Computed values

kesterite Ag2ZnSiS4 was studied in r²SCAN+SOC, where its volume equals 20.8 Å³ per atom.